DFT results

When ScHfN2 (P4/mmm) is calculated with r²SCAN, the mean net atomic charge of Sc from Bader analysis is 1.79 e, the mean net atomic charge of Hf from Bader analysis is 2.14 e and the mean net atomic charge of N from Bader analysis is -1.96 e.